Simulation summary

aqueous Ge-O scission with HCl as the etching species (Ge(OH)-OGeOH cluster for GeO), 3 more waters included explicitly, 1 mol dm⁻³ etchant with its components already associated, proceeds associatively; ωB97M-V/SMD//B3LYP-D4 (remark: this method missed its lab check); electronic energy of the first intermediate relative to the separated reactants (adduct): -97.5 kJ/mol; electronic energy of the second transition state relative to the separated reactants (H transfer): -61.4 kJ/mol; electronic energy of the second intermediate relative to the separated reactants (adduct): -75.9 kJ/mol; electronic energy of the third transition state relative to the separated reactants (H transfer): -60.1 kJ/mol; electronic energy of the third intermediate relative to the separated reactants (adduct): -82.8 kJ/mol; electronic energy of the fourth transition state relative to the separated reactants (Ge-Cl forms and Ge-O breaks): -61.2 kJ/mol
cleavage of the Si–Si bond in the Si cluster model SiF3-SiH2F by aqueous OH⁻, 3 extra explicit H2O, [etchant] = 1 M, associative pathway; ωB97M-V/SMD//B3LYP-D4 (remark: this method missed its lab check); electronic energy of the first intermediate relative to the separated reactants (adduct): -162.5 kJ/mol; electronic energy of the second transition state relative to the separated reactants (Si-Si breaks): -82.3 kJ/mol; electronic energy of the second intermediate relative to the separated reactants (with the bond broken and a new group on the center): -92.7 kJ/mol; electronic energy of the third transition state relative to the separated reactants (2 H transfers): -84.7 kJ/mol; electronic energy of the product complex relative to the separated reactants: -281.1 kJ/mol